Simulation summary

Compound  System  Method  Remark  Result
wurtzite GaN alloyed with Sc at 8.33% of the cation sites  (0001) film at +1% biaxial strain, one quasi-random Ga44Sc4N48 cell, single domain  r2SCAN+rVV10  -  clamped-ion piezoelectric coefficient e33 -0.84 C/m²; e33 − e33^(0), with e33^(0) the clamped-ion term 2.00 C/m²; frozen-ion elastic constant C33 420 GPa
wurtzite AlN alloyed with Y at 33.3% of the cation sites  (0001) film at 0% biaxial strain, one quasi-random Al32Y16N48 cell, single domain  r2SCAN+rVV10  -  clamped-ion piezoelectric coefficient e33 -0.52 C/m²; e33 − e33^(0), with e33^(0) the clamped-ion term 2.62 C/m²; frozen-ion elastic constant C33 354 GPa
polar orthorhombic (Pca21) Hf0.5Zr0.5O2 with Sc on 12.5% of the cation sites and Nb on 12.5% of the cation sites  stress-free, one quasi-random Hf12Zr12Sc4Nb4O64 cell, single domain, axis 1 the long one and 3 along the polarization as counted from fluorite  r2SCAN+rVV10  -  clamped-ion piezoelectric coefficient e33 0.65 C/m²; e33 − e33^(0), with e33^(0) the clamped-ion term -2.22 C/m²; frozen-ion elastic constant C33 436 GPa
selenium-substituted Zn0.67Mg0.33O in the wurtzite structure at an anion-site concentration of 8.33%  stress-free, one quasi-random Zn32Mg16O44Se4 cell, single domain  r2SCAN+rVV10  -  clamped-ion piezoelectric coefficient e33 -0.46 C/m²; e33 − e33^(0), with e33^(0) the clamped-ion term 1.84 C/m²; frozen-ion elastic constant C33 277 GPa
wurtzite GaN alloyed with Yb at 25% of the cation sites  stress-free, one quasi-random Ga36Yb12N48 cell, single domain  r2SCAN+rVV10  -  clamped-ion piezoelectric coefficient e33 -0.81 C/m²; e33 − e33^(0), with e33^(0) the clamped-ion term 2.41 C/m²; frozen-ion elastic constant C33 374 GPa
wurtzite ZnO alloyed with Cd at 33.3% of the cation sites  stress-free, one quasi-random Zn32Cd16O48 cell, single domain  r2SCAN+rVV10  -  clamped-ion piezoelectric coefficient e33 -0.66 C/m²; e33 − e33^(0), with e33^(0) the clamped-ion term 2.14 C/m²; frozen-ion elastic constant C33 272 GPa
wurtzite Al0.67Sc0.33N co-doped with Mg on 4.17% of cation sites and O on 4.17% of anion sites  stress-free, one quasi-random Al30Sc16Mg2N46O2 cell, single domain  r2SCAN+rVV10  -  clamped-ion piezoelectric coefficient e33 -0.45 C/m²; e33 − e33^(0), with e33^(0) the clamped-ion term 3.31 C/m²; frozen-ion elastic constant C33 350 GPa
polar orthorhombic (Pca21) ZrO2 with Ga on 6.25% of the cation sites and compensating vacancies on 1.56% of the O sites  (001) film at -2% biaxial strain, one quasi-random Zr30Ga2O63 cell, single domain, axis 1 the long one and 3 along the polarization as counted from fluorite  r2SCAN+rVV10  functionals disagree widely  clamped-ion piezoelectric coefficient e33 0.63 C/m²; e33 − e33^(0), with e33^(0) the clamped-ion term -1.13 C/m²